First-principles data

We ran SevenNet-l3i5+D3(BJ) (machine-learned potential) on Cs2CdSeSO6 [R3m] and found that its transverse speed of sound in a polycrystal is 1.844 km/s and its elastic Debye temperature is 231.9 K.
We ran MACE-MPA-0 (machine-learned potential) on Ti2TaNbO8 [Immm] and found that its transverse speed of sound in a polycrystal is 3.607 km/s and its elastic Debye temperature is 533.3 K.